Computed values

Formula & Symmetry & Case & Method & Remark & Formation energy per atom [eV/atom] \\
\hline
YScO3 & No. 221 & - & SevenNet-0 (machine-learned potential) & - & -3.10 \\
SnReS4 & No. 74 & - & DFT (PBE) & - & -0.31 \\
FeInO3 & R32 & - & DFT (PBEsol) & not the ground state & -1.32 \\
MgCuO2 & No. 99 & - & rev-vdW-DF2 & - & -1.52 \\
BaSrZr2O6 & No. 44 & - & DFT (PBEsol) & - & -3.41 \\
GeSiS2Se2 & No. 1 & P1 ordering, 58% unlike pairs & DFT-LDA & - & -0.43 \\
NaTiAs & No. 129 & - & DFT (PBEsol) & - & -0.58 \\
SnGe4Se3Te2 & No. 160 & - & DFT-LDA & doubtful: it includes the strain energy of another functional's geometry & -0.20 \\